First-principles data

Ti7Ga2O6 (space group C2/m), (20-1) facet | RPBE | RPBE adsorption energy of O -1.95 eV
UFeIr2 (space group P4/mmm), (113) surface, slab: large | RPBE | RPBE adsorption energy of O -1.35 eV
Pt2LiTe3 (space group P-3m1), (0001) facet | RPBE | RPBE adsorption energy of O 1.707 eV | RPBE E_ad(OOH) 4.05 eV | E_ads(O) − E_ads(OOH) (RPBE) -2.34 eV
CuPSe (space group Pnma), (011) surface | RPBE | RPBE adsorption energy of O 0.15 eV
Sn2AgCoSc2 (space group P3m1), (10-12) facet | RPBE | RPBE adsorption energy of O -2.188 eV | RPBE E_ad(OOH) 1.90 eV | E_ads(O) − E_ads(OOH) (RPBE) -4.09 eV
Ir2AlO6 (space group P321), (11-21) facet | RPBE | RPBE adsorption energy of O 1.66 eV | RPBE adsorption energy of Cl -0.24 eV | RPBE adsorption energy difference E_ads(O) − E_ads(Cl) 1.90 eV
Nb5B6 (space group Cmmm), (010) facet | RPBE | RPBE adsorption energy of O -1.821 eV
K2NiF4-type TiEu2O4, (001) facet | RPBE | RPBE adsorption energy of O 2.39 eV | RPBE E_ad(CO) -0.40 eV | E_ads(O) − E_ads(CO) (RPBE) 2.79 eV
Al3Ba2Si (space group Pmm2), (111) facet | RPBE | RPBE adsorption energy of O -2.099 eV
Sn2CdBeAs4 (space group I-42m), (102) facet | RPBE | RPBE adsorption energy of O -0.05 eV | RPBE E_ad(CO) -0.52 eV | E_ads(O) − E_ads(CO) (RPBE) 0.47 eV
1T-platinum diselenide, (0001) facet | RPBE | RPBE adsorption energy of O 2.45 eV | RPBE E_ad(OH) 1.99 eV | E_ads(O) − E_ads(OH) (RPBE) 0.46 eV
Sn2Al2La3 (space group Immm), (001) facet | RPBE | RPBE adsorption energy of O -1.80 eV
Lu2Ir3Si5 (space group Ibam) | RPBE | RPBE adsorption energy of O -1.444 eV
Sc2GeN (space group P63/mmc), (10-10) facet | RPBE | RPBE adsorption energy of O -1.344 eV
YScO2 (space group R-3m), (01-12) surface | RPBE | RPBE adsorption energy of O -3.13 eV
FePd2Au (space group P4/mmm), (102) surface, slab: large | RPBE (remark: relaxed again to a c axis 9% longer than its try's) | RPBE adsorption energy of O 0.28 eV | RPBE E_ad(CO) -1.03 eV | E_ads(O) − E_ads(CO) (RPBE) 1.311 eV